First-principles data

- lead bromochloride (PbBrCl) (No. 65), (1+1) SL: PBE volume 37.0 Å³/atom
- Al2In4PNSb4 (No. 115), (2+2) SL: LDA calculated band gap 0.00 eV
- Cr2S2Se, sheet, two layers, parallel, S over S: LDA net moment 0.80 μB/atom
- Ruddlesden–Popper Nb2SrLi2O7 (No. 139): MACE-MPA-0+D3(BJ) (machine-learned potential) energy of formation -2.81 eV/atom
- NiFeSeTe (No. 187), (2+2) SL: PBE density of states within about 0.4 eV of the Fermi level 1.002 states/eV per atom, spin polarisation near the Fermi level -35.00 %, largest spin moment on one atom 2.335 μB
- Hg2Cd2S3Se (No. 25), (2+2) SL: PBE volume 27.5 Å³/atom
- tetragonal BaTiO3 (P4mm): PBEsol (remark: doubtful) hole mass (harmonic mean over directions) 1.226 m_e
- GaAlInScO6 (No. 146), (2+2) SL: PBE density 5.421 g/cm³, mean distance to the nearest neighbour 1.965 Å, lattice constant a 5.218 Å, lattice constant c 27.47 Å, mean distance from In to its 6 nearest neighbours 2.201 Å, mean distance from Sc to its 6 nearest neighbours 2.145 Å
- ordered Sc0.5Al0.5N (No. 156): PET-OMAD-S (machine-learned potential) volume 12.3 Å³/atom
- InGaSe2 (Pmn21): PBEsol hole mass (harmonic mean over directions) 0.447 m_e
- TiWCo4Al2 (P4/mmm), 1 + 1 superlattice: PW91 net moment 0.48 μB/atom
- WSTe, sheet, bilayer, one layer rotated by 180°, S at the hollow site: HSE06 (remark: doubtful) electron affinity 2.93 eV
- ordered Mg0.5Cd0.5Te (No. 115): PBEsol hole mass (harmonic mean over directions) 0.278 m_e
- bismuth(III) selenide (Bi2Se3), sheet, two monolayers stacked with a 180° twist, selenium above bismuth: LDA ionization energy 5.70 eV
- InGaP2 (P-4m2): PBE+D3 calculated band gap 1.05 eV; vs measured: Ga0.5In0.5P (alloy, F-43m): band gap = 1.9 eV (298 K, direct, random alloy (disordered Ga/In))
- TiTaZr2Si4 (No. 6), (2+2) SL: PBE mean distance from Ti to its 7 nearest neighbours 2.655 Å, mean distance from Ta to its 7 nearest neighbours 2.685 Å